Calculated properties

Formula, System, Theory, Remark, Bader charge of the Ti atom [e], Total Bader charge of the ligands [e], Outward displacement of the Ti atom [Å], Length of the Ti atom's shortest bond to the surface [Å], Number of the Ti atom's remaining bonds to the surface
clean anatase TiO2(101), "top Ti atom (originally bonded to 5 O) carrying 3 Me2amd (the surface has 3 H on its O atoms; Me2amd = N,N'-dimethylacetamidinate), 1.55 nm^2 surface supercell", r2SCAN+rVV10, a state may be metastable, 2.24, -1.40, 2.96, 1.95, 1